First-principles data

A surface N atom (bonded to 5 Ta, and to Si of the adsorbate; 0.6 Å below the adsorbate-free surface's top heavy atom) beside intact adsorbed SiH2(NHtBu)2 on TaN(100) (cubic, clean, distorted) (adsorbed at an areal density of 0.65/nm²) was studied in r²SCAN on r²SCAN+rVV10 geometries (remark: the thin slab distorts; the surface is metastable, as it has a lower form), where its initial-state Bader charge of N (no core hole) equals -2.02 e and its Bader charge on core-ionised N, counting the hole's positive charge equals -1.61 e.

A B$_{\mathrm{N}}$-B$_{\mathrm{N}}$ pair in h-BN (space group P6$_{3}$/mmc) (at the measured lattice, charge -2, atom: N with 3 B at 1.38 to 1.44 Å, 2.5 Å from the defect) was studied in r2SCAN, where its ground-state partial charge on nitrogen from Bader analysis equals -2.24 e and its change in N Bader charge relative to the perfect crystal equals -0.02 e.

Within r²SCAN on r²SCAN+rVV10 geometries, an N atom (in a molecule with no bond to the surface; bonded to N and C) of intact adsorbed benzotriazole on 1 ML H(fcc)/Ru(0001) (adsorbed at an areal density of 0.99/nm²) (remark: a charge-transfer final state, so the main line may lie higher) is found to have a Bader charge on core-ionised N, counting the hole's positive charge of -0.76 e and a change in adsorbate Bader electron population from the ground state to the core-hole state (overestimates electron transfer) of 0.60.

Within r²SCAN on r²SCAN+rVV10 geometries, an N atom (in C6H18N3Sn; bonded to 2 C and Sn; one of 3 alike) of the adsorbed product of the step Ge-H* + Sn(NMe2)4 → Ge-Sn(NMe2)3* + HNMe2 on H–Ge(100)(2×1) with one Ge–H bond per dimer atom (adsorbed at an areal density of 0.78/nm²) (remark: the product may have lower forms) is found to have an initial-state Bader charge of N (no core hole) of -1.27 e, a Bader charge on core-ionised N, counting the hole's positive charge of -1.18 e and a change in adsorbate Bader electron population from the ground state to the core-hole state (overestimates electron transfer) of 0.30.

Within r²SCAN on r²SCAN+rVV10 geometries, an N atom (in C11H24HfN3; bonded to 2 C and Hf; N-C 1.45 Å, N-Hf 2.03 Å) of reacted HfCp(NMe2)3 (turned into C11H24HfN3 (with H from the slab, on O)) on (0001) face of beta-Si$_{3}$N$_{4}$ bearing 6.0 OH and 6.0 NH species per square nanometre (adsorbed at an areal density of 0.67/nm²) (remark: the surface is metastable, as it has a lower form; other products may be lower) is found to have an initial-state Bader charge of N (no core hole) of -1.27 e, a Bader charge on core-ionised N, counting the hole's positive charge of -1.19 e and a change in adsorbate Bader electron population from the ground state to the core-hole state (overestimates electron transfer) of 0.10.

A surface N atom (bonded to H and 3 Ti, and to Si of the adsorbate; donating an H bond to I; 0.2 Å above the adsorbate-free surface's top heavy atom; one of 2 alike) beside reacted SiH2I2 (split into SiH2 (on N) and 2 × I (with no bond to the surface)) on TiN(111) with a complete NH monolayer at the would-be N positions (adsorbed at an areal density of 1.08/nm²) was studied in r²SCAN on r²SCAN+rVV10 geometries (remark: an idealized termination; other products may be lower), where its initial-state Bader charge of N (no core hole) equals -1.83 e and its Bader charge on core-ionised N, counting the hole's positive charge equals -1.54 e.

An N atom (bonded to H and 2 C, and to Ir of the surface) of intact adsorbed HNEt2 on clean Ir(111) (adsorbed at an areal density of 0.98/nm²) was studied in r²SCAN on r²SCAN+rVV10 geometries, where its initial-state Bader charge of N (no core hole) equals -1.08 e, its Bader charge on core-ionised N, counting the hole's positive charge equals -1.18 e and its change in adsorbate Bader electron population from the ground state to the core-hole state (overestimates electron transfer) equals 0.48.

An N atom (in NH2; bonded to 2 H, and to Ga of the surface; accepting an H bond from O) of the adsorbed product of the step OH* + NH3 → NH2* + H2O on (010) β-Ga$_{2}$O$_{3}$ hydroxylated to 5.8 bridging and 5.8 terminal OH/nm² (adsorbed at an areal density of 0.73/nm²) was studied in r²SCAN on r²SCAN+rVV10 geometries (remark: the product may have lower forms), where its initial-state Bader charge of N (no core hole) equals -1.32 e, its Bader charge on core-ionised N, counting the hole's positive charge equals -1.22 e and its change in adsorbate Bader electron population from the ground state to the core-hole state (overestimates electron transfer) equals 0.35.

An N atom (bonded to 2 H and C, and to La of the surface; donating 2 H bonds to O) of intact adsorbed aniline on hydroxylated (0001) slab of hexagonal La$_{2}$O$_{3}$ (OH coverage: 10.0 nm⁻²) (adsorbed at an areal density of 0.83/nm²) was studied in r²SCAN on r²SCAN+rVV10 geometries (remark: one of several forms of this termination; the surface is metastable, as it has a lower form; a bond of the surface opens), where its initial-state Bader charge of N (no core hole) equals -1.41 e.

An N atom (in C6H16NSi; bonded to 2 C and Si) of reacted SiH3(NiPr2) (split into C6H16NSi (on O) and H (on Zn)) on hydroxylated wurtzite ZnO(0001), with 5.6 bridging OH per nm² (coverage 0.92 per nm²) was studied in r²SCAN on r²SCAN+rVV10 geometries (remark: the slab has an unscreened polarization field; other products may be lower), where its initial-state Bader charge of N (no core hole) equals -1.54 e, its Bader charge on core-ionised N, counting the hole's positive charge equals -1.33 e and its change in adsorbate Bader electron population from the ground state to the core-hole state (overestimates electron transfer) equals 0.15.

An N atom (in C8H24N4Ta; bonded to 2 C and Ta; one of 3 alike) of the adsorbed product of the step O-H* + Ta(NMe2)5 → O-Ta(NMe2)4* + HNMe2 on a-HfO$_{2}$ functionalized with OH at 6.7 groups/nm² (adsorbed at an areal density of 0.84/nm²) was studied in r²SCAN on r²SCAN+rVV10 geometries (remark: one small patch, and a learned potential made the glass; the product may have lower forms), where its initial-state Bader charge of N (no core hole) equals -1.24 e, its Bader charge on core-ionised N, counting the hole's positive charge equals -1.17 e, its change in adsorbate Bader electron population from the ground state to the core-hole state (overestimates electron transfer) equals 0.15 and its range of initial-state N 1s core-level shifts among like atoms (max − min) equals 0.31 eV.

Within r²SCAN on r²SCAN+rVV10 geometries, an N atom (in F4H3N2W; bonded to 2 H, N and W) of the adsorbed product of the step O-WF5* + N2H4 → O-WF4(NHNH2)* + HF (earlier: WF6 binds at O-H and loses F as HF) on α-cristobalite SiO2(101) with 4.9 single silanols per nm² (coverage 0.61 per nm²) (remark: the product may have lower forms) is found to have an initial-state Bader charge of N (no core hole) of -0.79 e, a Bader charge on core-ionised N, counting the hole's positive charge of -1.00 e and a change in adsorbate Bader electron population from the ground state to the core-hole state (overestimates electron transfer) of 0.14.

Within r²SCAN on r²SCAN+rVV10 geometries, a surface N atom (bonded to 3 Al, and to C of the adsorbate; 0.1 Å above the adsorbate-free surface's top heavy atom) beside intact adsorbed Mo(CO)6 on bare AlN(10-10) (coverage 1.08 per nm²) (remark: a bond of the surface opens) is found to have an initial-state Bader charge of N (no core hole) of -1.95 e and a Bader charge on core-ionised N, counting the hole's positive charge of -1.56 e.

An N atom (in C6H18N3Zr; bonded to 2 C and Zr; accepting an H bond from O; one of 3 alike) of the adsorbed product of the step O-H* + Zr(NMe2)4 → O-Zr(NMe2)3* + HNMe2 on a-Ta$_{2}$O$_{5}$ functionalized with OH at 4.7 groups/nm² (adsorbed at an areal density of 0.79/nm²) was studied in r²SCAN on r²SCAN+rVV10 geometries (remark: one small patch, and a learned potential made the glass; the surface is metastable, as it has a lower form; the product may have lower forms), where its initial-state Bader charge of N (no core hole) equals -1.31 e, its Bader charge on core-ionised N, counting the hole's positive charge equals -1.21 e, its change in adsorbate Bader electron population from the ground state to the core-hole state (overestimates electron transfer) equals 0.15 and its range of initial-state N 1s core-level shifts among like atoms (max − min) equals 0.37 eV.

Within r2SCAN, Si on Ga's site next to Zn on Ga's site in wurtzite GaN (space group P63mc) (charge 0, atom: N with 1 Si at 1.74 Å, 2 Ga at 1.96 to 1.97 Å and 1 Zn at 2.10 Å, 1.7 Å from the defect) is found to have a ground-state partial charge on nitrogen from Bader analysis of -1.88 e and a change in N Bader charge relative to the perfect crystal of -0.27 e.

An N atom (bonded to 5 Ti at 2.01 to 2.17 Å and 1 La at 2.37 Å; bonded to the added La; 1.2 Å into the electrode from the electrode's outer plane that the polarization points towards) at La on Ti's site (0.3 Å outside the electrode's outer plane that the polarization points towards) in a stack of orthorhombic Hf$_{0.5}$Zr$_{0.5}$O$_{2}$ capacitor with TiN(111) electrodes and an excess of 5.6 oxygen atoms per nm² was studied in r2SCAN (remark: one small model of the interface; the oxide has a head-to-head domain wall), where its ground-state atoms-in-molecules (AIM) charge on N equals -1.81 e.

An N atom (in C4H12HfN2; bonded to 2 C and Hf; accepting an H bond from O) of the adsorbed product of the step O-H* + O-Hf(NMe2)3* → (O)2Hf(NMe2)2* + HNMe2 (earlier: Hf(NMe2)4 binds at O-H and loses NMe2 as HNMe2) on hydroxylated monoclinic ZrO2(-111), with 4.5 bridging OH per nm² (coverage 0.75 per nm²) was studied in r²SCAN on r²SCAN+rVV10 geometries (remark: the product may have lower forms), where its initial-state Bader charge of N (no core hole) equals -1.32 e, its Bader charge on core-ionised N, counting the hole's positive charge equals -1.20 e and its change in adsorbate Bader electron population from the ground state to the core-hole state (overestimates electron transfer) equals 0.23.